First-principles data

With PBE0-D3(BJ)//ωB97X-D3(BJ), we obtain for O⁺ fragment ion production via e⁻ + NbO(NH2)2 → Nb(NH2)2 + O⁺ + 2e⁻ in the gas phase (remark: not checked against measurements) a thermochemical threshold at 0 K of 21.42 eV.
With B2GP-PLYP-D3(BJ)//ωB97X-D3(BJ), we obtain for the S⁺ + Ta + 2e⁻ channel in the electron ionization of gas-phase TaS (remark: not checked against measurements; includes a large, rough spin-orbit shift; a ground state's spin is unsure; an atom's spin-orbit lowering may be too small) a thermochemical threshold at 0 K of 15.83 eV.
With B2GP-PLYP-D3(BJ)//ωB97X-D3(BJ), we obtain for electron ionization of gaseous FeCl(CO)4 with neutral loss of FeCl(CO)3 to leave CO⁺ and 2 free electrons (remark: not checked against measurements; a ground state's spin is unsure) a thermochemical threshold at 0 K of 15.28 eV.
With r2SCAN-D4//ωB97X-D3(BJ), we obtain for the gas-phase dissociative ionization e⁻ + WF5(NHMe) → WF4(NHMe) + F⁺ + 2 e⁻ (remark: not checked against measurements) a thermochemical threshold at 0 K of 22.30 eV.
With PBE0-D3(BJ)//ωB97X-D3(BJ), we obtain for ion-pair production in the gas phase (e + AsH2Cl → AsH2⁺ + Cl⁻ + e) (remark: not checked against measurements) a thermochemical threshold at 0 K of 9.11 eV.
Calculations on I⁺ fragment ion production via e⁻ + CFCl2I → CFCl2 + I⁺ + 2e⁻ in the gas phase with PBE0-D3(BJ)//ωB97X-D3(BJ) yield a thermochemical threshold at 0 K of 12.14 eV.
Calculations on the gas-phase dissociative ionization e⁻ + Sn(dmamp)2 → Sn(dmamp)⁺ + dmamp + 2 e⁻ (dmamp: 1-dimethylamino-2-methyl-2-propoxo) with B2GP-PLYP-D3(BJ)//ωB97X-D3(BJ) (remark: not checked against measurements) yield a thermochemical threshold at 0 K of 9.43 eV.
With ωB97M-V//ωB97X-D3(BJ), we obtain for the gas-phase dissociative electron attachment e⁻ + PtBr(CO)2 → Pt(CO)2 + Br⁻ (remark: not checked against measurements) a thermochemical threshold at 0 K of -1.62 eV.
Calculations on the gas-phase dissociative electron attachment e⁻ + AsF5 → AsF4⁻ + F with ωB97M-V//ωB97X-D3(BJ) (remark: not checked against measurements; unsure, as CCSD(T) disagrees) yield a thermochemical threshold at 0 K of -0.24 eV.
With r2SCAN-D4//ωB97X-D3(BJ), we obtain for the Si-loss channel forming NH⁻ in DEA to gaseous HNSi (parent molecule: iminosilylene) (remark: not checked against measurements) a thermochemical threshold at 0 K of 6.01 eV.
Calculations on the F-loss channel forming AsF3⁻ in DEA to gaseous AsF4 with B2GP-PLYP-D3(BJ)//ωB97X-D3(BJ) (remark: not checked against measurements) yield a thermochemical threshold at 0 K of 0.78 eV.
With CCSD(T)//ωB97X-D3(BJ), we obtain for BiBr(g) + e⁻ → Bi(g) + Br⁻(g) (remark: not checked against measurements) a thermochemical threshold at 0 K of -0.79 eV.
Calculations on the gas-phase dissociative ionization e⁻ + InClBr → InCl + Br⁺ + 2 e⁻ with CCSD(T)//ωB97X-D3(BJ) (remark: not checked against measurements) yield a thermochemical threshold at 0 K of 12.96 eV.
Calculations on the gas-phase dissociative electron attachment e⁻ + Al(NEtMe)3 → Al(NEtMe)2⁻ + NEtMe with ωB97M-V//ωB97X-D3(BJ) (remark: not checked against measurements) yield a thermochemical threshold at 0 K of 2.73 eV.
Calculations on the gas-phase dissociative electron attachment e⁻ + nPrOH → CH2CH2OH⁻ + CH3 (parent molecule: 1-propanol) with ωB97M-V//ωB97X-D3(BJ) (remark: not checked against measurements) yield a thermochemical threshold at 0 K of 3.17 eV.
Calculations on the ionizing electron–Mo(OH) collision yielding OH⁺ + Mo + 2e in the gas phase with B2GP-PLYP-D3(BJ)//ωB97X-D3(BJ) (remark: not checked against measurements) yield a thermochemical threshold at 0 K of 16.58 eV.